Computed values

According to PBE, BaBF4I (F-43m) (on the lattice of SrBF4I) has an average nearest-neighbor distance of 1.969 Å and a mean distance between the barium site and the 16 closest atoms of 3.410 Å.
According to r2SCAN, Nb₄RbO₅F (P4/mmm) (on the lattice of KNb4O5F) has an average nearest-neighbor distance of 2.172 Å and a mean distance between the rubidium site and the 12 closest atoms of 2.951 Å.
At the PBEsol level, ordered Ge₁.₅Si₁.₅N₄ (R3) (on the lattice of Zr3Si3N8) shows an average nearest-neighbor distance of 1.797 Å and a mean distance between the germanium site and the 4 closest atoms of 1.932 Å.
According to PBE, ordered Ba₀.₅Ca₀.₅TiO₃ (P4/mmm) (+3.6% shear strain between [110] and [001]) has an average nearest-neighbor distance of 2.085 Å, a distance from titanium to the closest atom in its first coordination shell of 1.904 Å and a maximum distance from Ti to its first-shell neighbors of 2.053 Å.